Simulation summary

tetragonal In2Se2S in I4_1md; r2SCAN+rVV10 shifted to the HSE06 gap; ordinary index n_o at 589 nm (E ⊥ c) 2.46; refractive index at 589 nm for light polarized along c 2.44
NaH2PO4·H2O in Pna21; r2SCAN shifted to the HSE06 gap; n_a(589 nm) 1.50; refractive index along the b axis at 589 nm 1.50; refractive index at 589 nm for light polarized along c 1.47 [experiment: refractive index 1.4852 (at 589 nm, anisotropic crystal), refractive index 1.4852 (orthorhombic, single listed value)]
triclinic C18H16FNO2S2 in P-1; r2SCAN+rVV10 shifted to the HSE06 gap; refractive index for 589 nm light polarised at an angle of 23° to the b-axis 1.60; n (λ = 589 nm, E at 13° to c) 1.91; refractive index n at 40° from [100] (λ = 589 nm) 2.06
PO2F in P212121; r2SCAN+rVV10 shifted to the HSE06 gap; n_a(589 nm) 1.54; refractive index along the b axis at 589 nm 1.51; refractive index at 589 nm for light polarized along c 1.59